Simulation summary

DFT (r2SCAN) predicts that VNiB3 in Cmcm has a current spin polarisation (positive for majority spin) of 0.00 %, a ħω_p (minimum over directions) of 2.45 eV, a plasma frequency maximized over polarization directions of 3.68 eV, a ρλ product of 16.3 10⁻¹⁶ Ω m², a best-axis resistivity scaling figure of merit ρ_0 × λ of 12.8 10⁻¹⁶ Ω m² and a resistivity × electron MFP, worst axis of 28.8 10⁻¹⁶ Ω m². DFT (r2SCAN) predicts that KBa3Hf2Nb2O12 in P-4m2 has a current spin polarisation (positive for majority spin) of 0.00 %, a ħω_p (minimum over directions) of 2.47 eV, a plasma frequency maximized over polarization directions of 2.51 eV, a ρλ product of 32.4 10⁻¹⁶ Ω m², a best-axis resistivity scaling figure of merit ρ_0 × λ of 32.4 10⁻¹⁶ Ω m² and a resistivity × electron MFP, worst axis of 32.4 10⁻¹⁶ Ω m².